{"formula": "Ca2SnGeSe4", "sg": "P2/m, #10", "xc": "HSE06 hybrid DFT", "calculated widest gap near the Fermi level [eV]": 1.536, "calculated gap between filled and empty levels [eV]": 1.536}
{"formula": "Sr2HgGe", "sg": "Fm-3m, #225", "case": "neutral Ar interstitial defect (Ar_i), supercell size: 32 atoms, reference: pure elements", "xc": "GGA-PBEsol", "remark": "doubtful", "formation energy [eV]": 3.71}